compound & symmetry & system & functional & remark & ionisation energy [eV] \\
\hline
CsBF4 (cesium fluoroborate) & No. 62 & (010) face, 8.7 Å film & r²SCAN+D3(BJ)-ATM+SOC & - & 8.73 \\
BaGaTaO5 & C2/c & (010) surface, 9.4 Å film & hybrid DFT (HSE06) & - & 5.94 \\
HgZn4S2Te3 & Cm & (010) surface, 6.2 Å film & DFT (LDA) & - & 5.50 \\
BeTlSbCl6 & No. 143 & sheet, 2 layers & r²SCAN+rVV10 & doubtful & 4.57 \\
Cs2PdS2 & No. 71 & (010) face, 7.4 Å film & DFT (LDA) & - & 3.48 \\
Mg2Zn3S4Se & No. 119 & (100) face, 5.8 Å film & PBEsol+D3(BJ) & - & 5.63 \\
InGeTe & No. 166 & sheet, 1 layer & r²SCAN+rVV10 & - & 5.34 \\
HgGeS & - & (11-20) film, about 9 Å thick, with Pb for the outermost Ge & hybrid DFT (HSE06) & - & 4.27 \\